Calculated properties

[r²SCAN+U] Br8KPu2 (P-1, #2): K 3p orbital occupancy per atom = 6.0, band center ε_3p − EF of occupied K states = -13.02 eV, Pu 6d orbital occupancy per atom = 2.1, Pu 5f orbital occupancy per atom = 5.0, band center ε_5f − EF of occupied Pu states = -1.91 eV, Br 4p orbital occupancy per atom = 5.3
[r2SCAN] Gd2ThMg (P4/mmm): Th 5f orbital occupancy per atom = 0.4, band center ε_5f − EF of occupied Th states = -0.64 eV
[r2SCAN] BaCu4Si2 (I4/mcm, #140): Ba 5p orbital occupancy per atom = 6.0, band center ε_5p − EF of occupied Ba states = -13.55 eV, Cu 3d orbital occupancy per atom = 9.7, band center ε_3d − EF of occupied Cu states = -3.28 eV, Si 3p orbital occupancy per atom = 3.6, band center ε_3p − EF of occupied Si states = -3.11 eV
[r²SCAN+rVV10] CrGeOS (R3m): O 2p orbital occupancy per atom = 5.0, band center ε_2p − EF of occupied O states = -5.31 eV, S 3p orbital occupancy per atom = 4.3, band center ε_3p − EF of occupied S states = -3.59 eV
[r2SCAN] Hf7SiO16 (P1): Hf 5d orbital occupancy per atom = 1.7, occupied Hf 5d band center relative to the valence band maximum = -3.39 eV, Si 3p orbital occupancy per atom = 0.9, occupied Si 3p band center relative to the valence band maximum = -4.50 eV, O 2p orbital occupancy per atom = 5.0, occupied O 2p band center relative to the valence band maximum = -2.43 eV
[r2SCAN] NNb2TaV (P4/mmm, #123): N 2p orbital occupancy per atom = 4.0, band center ε_2p − EF of occupied N states = -5.90 eV
[r²SCAN+rVV10] AlInTe4Zn (I-4, #82): Zn 3d orbital occupancy per atom = 10, occupied Zn 3d band center relative to the valence band maximum = -6.86 eV, In 5s orbital occupancy per atom = 1.1, occupied In 5s band center relative to the valence band maximum = -5.96 eV, In 5p orbital occupancy per atom = 1.8, Al 3p orbital occupancy per atom = 1.8
[r2SCAN] La10Ga3Bi3 (P-62m): La 5d orbital occupancy per atom = 2.1, band center ε_5d − EF of occupied La states = -1.37 eV, La 4f orbital occupancy per atom = 0.1, band center ε_4f − EF of occupied La states = -1.03 eV, Ga 4s orbital occupancy per atom = 1.2, band center ε_4s − EF of occupied Ga states = -5.55 eV
[r²SCAN+rVV10] Bi2Cl9Fr3 (P-3m1, #164): Bi 6s orbital occupancy per atom = 2.0, occupied Bi 6s band center relative to the valence band maximum = -9.10 eV, Bi 6p orbital occupancy per atom = 1.9, Cl 3p orbital occupancy per atom = 5.5, occupied Cl 3p band center relative to the valence band maximum = -1.89 eV
[r2SCAN] BaLaPt10 (Pmmm, #47): Ba 5p orbital occupancy per atom = 6.0, band center ε_5p − EF of occupied Ba states = -12.63 eV, La 5d orbital occupancy per atom = 1.9, band center ε_5d − EF of occupied La states = -3.38 eV, La 4f orbital occupancy per atom = 0.2, band center ε_4f − EF of occupied La states = -2.13 eV
[r²SCAN+U] LaMo2F11 (Ibam): La 5d orbital occupancy per atom = 0.8, occupied La 5d band center relative to the valence band maximum = -4.61 eV, La 4f orbital occupancy per atom = 0.2, occupied La 4f band center relative to the valence band maximum = -3.79 eV, Mo 4d orbital occupancy per atom = 3.4, occupied Mo 4d band center relative to the valence band maximum = -3.79 eV
[r²SCAN+rVV10] Ag3GdTe3 (R-3, #148): Ag 4d orbital occupancy per atom = 9.9, occupied Ag 4d band center relative to the valence band maximum = -4.31 eV, Gd 5d orbital occupancy per atom = 2.0, Gd 4f orbital occupancy per atom = 7.1, occupied Gd 4f band center relative to the valence band maximum = -5.67 eV, Te 5s orbital occupancy per atom = 1.8